When Cu3InSe6 [Cmmm, #65] is calculated with PBEsol+D3(BJ) (remark: doubtful: it includes the strain energy of another functional's geometry), the formation energy is -0.02 eV per atom. We ran HSE on Ge5In7 [Pmm2, #25] (remark: doubtful: it includes the strain energy of another functional's geometry) and found that its formation energy is 0.21 eV per atom. We ran vdW-DF-C09 on Ni2SbSc [Fm-3m, #225] (remark: doubtful: it includes the strain energy of another functional's geometry) and found that its formation energy is -0.54 eV per atom. When In5MnPt6 [Immm] is calculated with r2SCAN+rVV10 (remark: doubtful: it includes the strain energy of another functional's geometry), the formation energy is -0.52 eV per atom.